Computed values

an SnS-type monolayer of GeSe, at +2% strain along the armchair axis with the other axis held, in a form with no polar shift, on the polar form's lattice / DFT-r2SCAN (remark: not checked against measurements) / energy measured from that of the polar phase 856.57 meV per 4-atom cell
1L-GeS in the SnS-type phase, ε_biaxial = -2%, nonpolar geometry using the polar state's lattice vectors / r2SCAN+rVV10 (remark: not checked against measurements; the gap closes away from the polar form, so it's sensitive to the k-mesh) / energy measured from that of the polar phase 776.75 meV per 4-atom cell
an SnS-type monolayer of SnS, at -2% strain along the zigzag axis with the other axis held, in a form with no polar shift, on the polar form's lattice / DFT-PBEsol (remark: not checked against measurements) / energy measured from that of the polar phase 1.79 meV per 4-atom cell
1L-SnSe in the SnS-type phase, at +2% strain along the zigzag axis with the other axis held, in a form with no polar shift, on the polar form's lattice / r2SCAN+rVV10 (remark: not checked against measurements) / energy measured from that of the polar phase 83.68 meV per 4-atom cell
1L-SnTe in the SnS-type phase, at +4% strain along the armchair axis with the other axis held, in a form with the polar displacement turned along the zigzag axis, on the polar form's lattice / DFT (LDA) (remark: not checked against measurements) / energy measured from that of the polar phase 9.18 meV per 4-atom cell